Relaxed structures from a DFT study of the reaction Al(CH3)3(g) → Al(CH3)2* + CH3* (dissociative adsorption; Al(CH3)2 goes to the As atom and CH3 to the Ga atom) at two bonded surface atoms (bare Ga and bare As) on clean GaAs(111)A-2×2

They can include metastable forms and reference structures, such as a clean host or a free molecule. Learned potentials proposed many of the starting structures, and made any amorphous part.

A slab (AlAs48C3Ga45H18), relaxed in r2SCAN+rVV10 with the first 33 atoms held:
115
Lattice="13.834 0 0 6.917 11.9806 0 0 0 27.5" pbc="T T F"
H 6.917 0 6
H 3.458 1.997 6
H 10.375 1.997 6
H 13.834 3.994 6
H 3.459 5.99 6
H 10.376 5.99 6
H 6.917 7.987 6
H 10.376 9.984 6
H 17.293 9.984 6
As 0 0 7.53
As 6.917 0 7.53
As 3.458 1.997 7.53
As 10.375 1.997 7.53
As 6.917 3.994 7.53
As 13.834 3.994 7.53
As 3.459 5.99 7.53
As 10.376 5.99 7.53
As 6.917 7.987 7.53
As 13.834 7.987 7.53
As 10.376 9.984 7.53
As 17.293 9.984 7.53
Ga 2.306 0 8.345
Ga 9.223 0 8.345
Ga 5.764 1.997 8.345
Ga 12.681 1.997 8.345
Ga 2.306 3.994 8.345
Ga 9.223 3.994 8.345
Ga 5.764 5.99 8.345
Ga 12.681 5.99 8.345
Ga 9.223 7.987 8.345
Ga 16.14 7.987 8.345
Ga 5.764 9.984 8.345
Ga 12.681 9.984 8.345
As 2.356 -0.001 10.793
As 9.223 0.002 10.766
As 5.73 1.952 10.79
As 12.655 2.044 10.796
As 2.308 3.994 10.768
As 9.278 3.997 10.795
As 12.654 5.944 10.795
As 5.739 6.038 10.796
As 9.223 7.987 10.768
As 16.196 7.985 10.793
As 5.736 9.936 10.795
As 12.656 10.031 10.791
Ga 8.054 2.018 11.548
Ga 1.144 1.981 11.565
Ga 4.632 3.997 11.571
Ga 8.061 5.975 11.572
Ga 14.977 6.005 11.565
Ga 11.549 7.99 11.563
Ga 8.059 9.999 11.567
Ga 14.98 9.965 11.557
Ga 18.467 11.979 11.563
Ga 11.53 3.993 11.726
Ga 4.612 7.986 11.726
Ga 11.525 11.979 11.714
As 11.516 -0.001 14.02
As 1.166 2.01 14.02
As 8.039 1.986 13.997
As 4.606 3.998 14.024
As 8.086 6.003 14.025
As 14.994 5.975 14.017
As 11.514 7.983 14.01
As 8.073 9.969 14.021
As 14.998 9.994 14.007
As 11.534 4.003 14.149
As 18.445 7.989 14.145
As 11.517 11.979 14.127
Ga 0.006 0.002 14.804
Ga 10.327 1.989 14.826
Ga 6.925 4.004 14.824
Ga 13.833 7.987 14.789
Ga 3.454 2.021 14.926
Ga 13.868 3.99 14.937
Ga 3.446 5.968 14.927
Ga 10.369 6.015 14.946
Ga 6.942 7.981 14.931
Ga 10.365 9.956 14.92
Ga 17.278 10.007 14.93
Ga 13.844 11.968 14.902
As 10.284 1.779 17.311
As 6.937 3.982 17.306
As 13.852 7.99 17.287
As 6.942 11.966 17.304
As 7.214 0.002 17.37
Ga 5.684 1.847 17.442
As 3.322 2.248 17.413
As 14.156 4.013 17.423
As 3.319 5.739 17.414
Ga 12.604 5.845 17.441
As 10.257 6.264 17.394
As 7.215 7.977 17.42
Ga 16.332 7.989 17.44
As 10.244 9.727 17.409
Ga 5.683 9.819 17.45
Ga 12.608 10.134 17.425
As 17.157 10.241 17.421
Ga 9.428 11.976 17.438
Ga 12.658 2.143 17.463
Ga 5.686 6.122 17.455
Ga 9.403 4.037 17.806
Al 9.876 2.162 19.815
H 8.596 4.927 19.87
C 9.407 4.22 20.058
H 7.413 1.461 20.219
H 12.391 2.76 20.185
H 8.467 0.054 20.285
H 10.312 4.791 20.265
H 12.118 1.025 20.387
C 8.398 1.113 20.544
C 11.685 2.014 20.568
H 9.082 3.758 21.007
H 8.42 1.184 21.639
H 11.661 2.15 21.655

A slab (AlAs48C3Ga45H18), relaxed in r2SCAN+rVV10 with the first 33 atoms held:
115
Lattice="13.834 0 0 6.917 11.9806 0 0 0 27.5" pbc="T T F"
H 6.917 0 6
H 3.458 1.997 6
H 10.375 1.997 6
H 13.834 3.994 6
H 3.459 5.99 6
H 10.376 5.99 6
H 6.917 7.987 6
H 10.376 9.984 6
H 17.293 9.984 6
As 0 0 7.53
As 6.917 0 7.53
As 3.458 1.997 7.53
As 10.375 1.997 7.53
As 6.917 3.994 7.53
As 13.834 3.994 7.53
As 3.459 5.99 7.53
As 10.376 5.99 7.53
As 6.917 7.987 7.53
As 13.834 7.987 7.53
As 10.376 9.984 7.53
As 17.293 9.984 7.53
Ga 2.306 0 8.345
Ga 9.223 0 8.345
Ga 5.764 1.997 8.345
Ga 12.681 1.997 8.345
Ga 2.306 3.994 8.345
Ga 9.223 3.994 8.345
Ga 5.764 5.99 8.345
Ga 12.681 5.99 8.345
Ga 9.223 7.987 8.345
Ga 16.14 7.987 8.345
Ga 5.764 9.984 8.345
Ga 12.681 9.984 8.345
As 2.356 -0.001 10.793
As 9.223 0.002 10.766
As 5.73 1.952 10.79
As 12.655 2.044 10.796
As 2.308 3.994 10.768
As 9.278 3.997 10.795
As 12.654 5.944 10.795
As 5.739 6.038 10.796
As 9.223 7.988 10.768
As 16.196 7.985 10.793
As 5.737 9.936 10.795
As 12.656 10.032 10.791
Ga 8.054 2.018 11.548
Ga 1.145 1.981 11.566
Ga 4.632 3.997 11.571
Ga 8.061 5.975 11.572
Ga 14.977 6.005 11.565
Ga 11.55 7.99 11.562
Ga 8.059 9.999 11.567
Ga 14.981 9.965 11.557
Ga 18.467 11.979 11.563
Ga 11.531 3.993 11.726
Ga 4.612 7.987 11.726
Ga 11.525 11.979 11.714
As 11.516 0 14.02
As 1.166 2.011 14.02
As 8.04 1.986 13.997
As 4.607 3.998 14.025
As 8.086 6.003 14.025
As 14.994 5.975 14.017
As 11.514 7.984 14.01
As 8.074 9.969 14.021
As 14.998 9.994 14.008
As 11.534 4.004 14.148
As 18.445 7.989 14.145
As 11.518 11.979 14.128
Ga 0.006 0.003 14.804
Ga 10.328 1.99 14.826
Ga 6.926 4.004 14.825
Ga 13.834 7.988 14.789
Ga 3.454 2.021 14.926
Ga 13.869 3.99 14.937
Ga 3.447 5.969 14.927
Ga 10.369 6.015 14.945
Ga 6.943 7.981 14.931
Ga 10.365 9.957 14.92
Ga 17.278 10.008 14.931
Ga 13.844 11.968 14.903
As 10.282 1.777 17.311
As 6.937 3.983 17.308
As 13.852 7.99 17.287
As 6.943 11.967 17.303
As 7.214 0.001 17.37
Ga 5.685 1.847 17.443
As 3.323 2.248 17.414
As 14.156 4.012 17.423
As 3.318 5.74 17.414
Ga 12.606 5.845 17.441
As 10.259 6.265 17.392
As 7.215 7.977 17.42
Ga 16.332 7.99 17.44
As 10.244 9.727 17.409
Ga 12.607 10.133 17.425
As 17.158 10.242 17.422
Ga 9.428 11.977 17.438
Ga 12.656 2.143 17.464
Ga 5.686 6.123 17.456
Ga 5.684 9.82 17.45
Ga 9.405 4.038 17.803
Al 9.876 2.168 19.818
H 8.597 4.921 19.877
C 9.418 4.225 20.062
H 7.41 1.48 20.216
H 12.397 2.748 20.183
H 8.457 0.069 20.289
H 10.321 4.807 20.251
H 12.112 1.015 20.384
C 8.391 1.128 20.545
C 11.686 2.007 20.566
H 9.114 3.771 21.021
H 8.41 1.203 21.639
H 11.665 2.142 21.654
